{"formula": "PuIn3", "sg": "P4/mmm", "case": "+0.8% biaxial strain in the (001) plane", "xc": "GGA-PBEsol", "remark": "not the ground state", "average DOS within approximately ±0.4 eV of the Fermi level [states/eV per atom]": 2.031, "highest spin moment of any atom [μB]": 5.138, "E_strained − E_unstrained [meV atom⁻¹]": 0.936, "mean in-plane normal stress in the tension-positive convention [GPa]": 0.822}
{"formula": "Mo3Co4Ni5", "sg": "P4/mmm", "xc": "GGA-PBEsol", "volume [Å³/atom]": 11.3}
{"formula": "Cu6In2BiSb", "sg": "P-6m2", "xc": "WC", "remark": "doubtful: the k-mesh, or the interpolation on it, may be too coarse", "average DOS within approximately ±0.2 eV of the Fermi level [states/eV per atom]": 0.429}
{"formula": "In3AlAs4", "sg": "Pm", "case": "P1 order with 42% unlike pairs", "xc": "r²SCAN", "crystal density [g/cm3]": 5.169, "average nearest-neighbour interatomic distance [angstrom]": 2.550, "length of lattice vector a [angstrom]": 6.957, "lattice parameter b [angstrom]": 4.228, "unit-cell parameter c [angstrom]": 7.331, "β (conventional cell) [°]": 90.04}